When CdZn5Te6 (space group P-4m2) is calculated with AM05, the cell volume per atom is 30 Å3/atom.
When AlNb2C (space group #166) ((0001)-plane biaxial strain: +3%) is calculated with DFT-r2SCAN, the cell volume per atom is 15 Å3/atom.
When YPSe4 (space group P-1) (at 0.5 GPa) is calculated with r2SCAN+D3(BJ), the cell volume per atom is 26 Å3/atom.
When TlLi2I3 (space group #115) (pressurized to 1 GPa) is calculated with DFT-r2SCAN, the cell volume per atom is 33 Å3/atom.
When ordered Mg0.5Hg0.25Zn0.25S (space group #156) (pressurized to 2 GPa) is calculated with WC, the cell volume per atom is 22 Å3/atom.
When BaAu2GaGe (space group I-4m2) is calculated with r2SCAN+SOC, the cell volume per atom is 23 Å3/atom.
We ran PET-OMat-S (machine-learned potential) on Fe2CoSi (space group C2/m) and found that its cell volume per atom is 11 Å3/atom.
When Mn5Si (space group #65) (pressurized to 2 GPa) is calculated with PET-OMat-S (machine-learned potential), the cell volume per atom is 11 Å3/atom.
We ran optB88-vdW on CsSiS3 (space group #2) (uniaxial [100] strain of -1.5%) and found that its cell volume per atom is 28 Å3/atom.
We ran WC on PtYMgGe2 (space group #119) and found that its cell volume per atom is 19 Å3/atom.
When NiYB2 (space group #38) is calculated with OFR2, the cell volume per atom is 13 Å3/atom.
When Sb4Se2S (space group R-3m) (at 1.5 GPa) is calculated with vdW-DF3-opt2, the cell volume per atom is 27 Å3/atom.